DFT results

At the LDA level, a neutral vacant boron site in Ga4BAs4Sb (space group R3m) (40-atom simulation cell) shows a computed gap between filled and empty levels of 0.000 eV. According to r²SCAN+D3(BJ), Ge substituting for Ga (site 4 of 7) in Ga7AlSe5S3 (space group P3m1) (1 in 21) has a computed gap between filled and empty levels of 0.000 eV. At the WC level, a neutral vacant barium site (site 1 of 2) in NiBa3Sb2O9 (space group P-3m1) (30-atom simulation cell) shows a computed gap between filled and empty levels of 0.000 eV. At the HSE06 level, a neutral vacant tin site (next to 4 Ge) in Sn3Ge8Si (space group Pmm2) (24-atom simulation cell) shows a computed gap between filled and empty levels of 0.000 eV. At the HSE06 level, substitutional arsenic on the tellurium site (next to 3 Hf) in a sheet of ordered Hf0.75Ti0.25Te2 (substituted fraction x = 1/24) shows a computed gap between filled and empty levels of 0.000 eV. At the TPSS level, Sn3SeTe2 (space group P-3m1) shows a computed gap between filled and empty levels of 0.000 eV. According to HSE06, substitutional platinum on the germanium site in stannite ZnCu2GeTe4 (substituted fraction x = 1/4) has a computed gap between filled and empty levels of 0.000 eV. According to B3PW91, ordered Sn0.125Ge0.75Si0.125 (space group Amm2) has a computed gap between filled and empty levels of 0.118 eV. According to LC-ωPBE, a neutral N vacancy (next to 1 Ge) in Y6ZnGeN8 (space group P-42m) (32-atom cell) has a computed gap between filled and empty levels of 4.987 eV, a net spin moment of the cell of 1 μB and a largest spin moment on one atom of 0.068 μB. According to DD-RSH-CAM, a neutral strontium antisite on the thallium site (site 2 of 2) in SnTl2SrCl6 (space group R3) (30-atom simulation cell) has a computed gap between filled and empty levels of 2.760 eV, a net spin moment of the cell of 1 μB and a largest spin moment on one atom of 0.298 μB. According to HSE06, substitutional lead on the tin site in Bi2SnMg (space group I-42d) (10% Pb substitution) (remark: doubtful: the k-points may have missed a band edge, or a crossing of bands) has a computed gap between filled and empty levels of 0.176 eV. At the PBEsol level, SnMn4O8 (space group C2/m) (remark: not the ground state) shows a computed gap between filled and empty levels of 0.181 eV and a computed widest gap near the Fermi level of 0.259 eV. According to r2SCAN, a neutral vacant gallium site in GaPOS3 (space group P1) (36-atom simulation cell) has a computed gap between filled and empty levels of 0.718 eV. According to DD-RSH-CAM, a neutral vacant chlorine site (site 1 of 3) in CsAlCl4 (caesium tetrachloroaluminate) (space group Pnma) (24-atom simulation cell) has a computed gap between filled and empty levels of 4.552 eV, a net spin moment of the cell of 1 μB and a largest spin moment on one atom of 0.251 μB. At the DD-RSH-CAM level, substitutional chromium on the lead site (6-fold site) in tetragonal trilead tetraoxide (substituted fraction x = 1/12) shows a computed gap between filled and empty levels of 2.349 eV, a net spin moment of the cell of 2 μB and a largest spin moment on one atom of 1.936 μB. According to PBEsol, substitutional gallium on the mercury site in ordered Cd0.75Hg0.25Se (space group Pmn21) (substituted fraction x = 1/4) has a computed gap between filled and empty levels of 0.000 eV. According to LDA, substitutional manganese on the copper site in AlTlCu2Se4 (space group I-42m) (substituted fraction x = 1/8) (remark: doubtful: the moment doesn't fit the electron count, so bands are partly filled on this k-mesh) has a computed gap between filled and empty levels of 0.000 eV. According to LDA, substitutional fluorine on the oxygen site in RhCs4O4 (space group I4/m) (substituted fraction x = 1/16) (remark: not the ground state) has a computed gap between filled and empty levels of 0.038 eV. At the HSE06 level, a neutral vacant palladium site (site 1 of 5) in Sn3Pd12Pt (space group P4/mmm) (32-atom simulation cell) shows a computed gap between filled and empty levels of 0.050 eV. At the PBEsol level, HgGa7P4As4 (space group P1) (distant dopant pair) shows a computed gap between filled and empty levels of 0.025 eV. According to LDA, neutral interstitial copper in ordered PbS0.25Se0.75 (space group Pmm2) (32-atom simulation cell) has a computed gap between filled and empty levels of 0.000 eV. According to r2SCAN, Co substituting for Si (site 3 of 5) in SiGe (space group Pmm2) (1 in 16) has a computed gap between filled and empty levels of 0.000 eV. At the GW (G₀W₀@r²SCAN) level, a neutral O vacancy (next to 2 Ir and 4 Li) in Li3IrO4 (space group P-1) (32-atom cell) shows a computed gap between filled and empty levels of 1.639 eV. According to PBEsol, SnPb3S4 (space group Cmmm) has a computed gap between filled and empty levels of 0.000 eV.